Computed values

When tetragonal MoW<sub>2</sub>ZrN<sub>2</sub> (P4mm, tetragonal) is calculated with PBEsol, the C33 is 280.4 GPa, the C44 is 92.83 GPa and the VRH Poisson's ratio is 0.346. We ran PBEsol on tetragonal CuPdHf<sub>4</sub> (P4/mmm, tetragonal) and found that its C33 is 156.6 GPa, its C44 is 78.07 GPa, its VRH Poisson's ratio is 0.337, its isotropic aggregate V<sub>P</sub> is 3.940 km s⁻¹, its polycrystalline transverse sound velocity is 1.952 km s⁻¹ and its Debye temperature derived from elastic moduli is 246.8 K. We ran PBEsol on rhombohedral ZnCuRh<sub>2</sub>Sc<sub>4</sub> (R-3m, rhombohedral) and found that its C33 is 185.2 GPa, its C44 is 37.78 GPa, its VRH Poisson's ratio is 0.344, its isotropic aggregate V<sub>P</sub> is 5.229 km s⁻¹, its polycrystalline transverse sound velocity is 2.547 km s⁻¹ and its Debye temperature derived from elastic moduli is 333.2 K. We ran PBEsol on tetragonal BiMgCa (I4/mmm, tetragonal) and found that its C33 is 84.51 GPa, its C44 is 19.14 GPa, its VRH Poisson's ratio is 0.241, its isotropic aggregate V<sub>P</sub> is 3.696 km s⁻¹, its polycrystalline transverse sound velocity is 2.160 km s⁻¹ and its Debye temperature derived from elastic moduli is 236.1 K. When Ca2Pd3Ga (R-3m) is calculated with PBEsol, the C33 is 177.8 GPa, the C44 is 24.25 GPa and the VRH Poisson's ratio is 0.324. When tetragonal Bi<sub>2</sub>Ni<sub>2</sub>HfMg (I-42d, tetragonal) is calculated with r2SCAN, the C33 is 181.3 GPa, the C44 is 55.76 GPa, the VRH Poisson's ratio is 0.258, the isotropic aggregate V<sub>P</sub> is 4.129 km s⁻¹, the polycrystalline transverse sound velocity is 2.359 km s⁻¹ and the Debye temperature derived from elastic moduli is 288.2 K. We ran HSE06 on hexagonal Ga<sub>3</sub>Ag<sub>2</sub>Ba (P6/mmm, hexagonal) and found that its C33 is 117.8 GPa, its C44 is 36.29 GPa, its VRH Poisson's ratio is 0.268, its isotropic aggregate V<sub>P</sub> is 3.705 km s⁻¹, its polycrystalline transverse sound velocity is 2.087 km s⁻¹ and its Debye temperature derived from elastic moduli is 247.3 K. We ran PBEsol on hexagonal V<sub>4</sub>GeSiN<sub>2</sub> (P-6m2, hexagonal) and found that its C33 is 343.3 GPa, its C44 is 144.1 GPa, its VRH Poisson's ratio is 0.297, its isotropic aggregate V<sub>P</sub> is 7.526 km s⁻¹, its polycrystalline transverse sound velocity is 4.046 km s⁻¹ and its Debye temperature derived from elastic moduli is 602.3 K. We ran r2SCAN on tetragonal PbGaMg<sub>4</sub> (P4/mmm, tetragonal) and found that its C33 is 78.15 GPa, its C44 is 29.84 GPa, its VRH Poisson's ratio is 0.240, its isotropic aggregate V<sub>P</sub> is 4.358 km s⁻¹, its polycrystalline transverse sound velocity is 2.550 km s⁻¹ and its Debye temperature derived from elastic moduli is 290.3 K. We ran PBEsol on rhombohedral Pd<sub>3</sub>Pt<sub>3</sub>Rh (R-3, rhombohedral) and found that its C33 is 384.8 GPa, its C44 is 69.78 GPa, its VRH Poisson's ratio is 0.361, its isotropic aggregate V<sub>P</sub> is 4.657 km s⁻¹, its polycrystalline transverse sound velocity is 2.173 km s⁻¹ and its Debye temperature derived from elastic moduli is 298.1 K. When YHfNi (P4/nmm) is calculated with PBEsol, the C33 is 152.0 GPa, the C44 is 28.85 GPa, the VRH Poisson's ratio is 0.325, the isotropic aggregate V<sub>P</sub> is 4.063 km s⁻¹, the polycrystalline transverse sound velocity is 2.069 km s⁻¹ and the Debye temperature derived from elastic moduli is 250.6 K. When ScNiAlN (P4/nmm) is calculated with PBEsol, the C33 is 271.9 GPa, the C44 is 49.30 GPa, the VRH Poisson's ratio is 0.329, the isotropic aggregate V<sub>P</sub> is 6.991 km s⁻¹, the polycrystalline transverse sound velocity is 3.527 km s⁻¹ and the Debye temperature derived from elastic moduli is 505.3 K.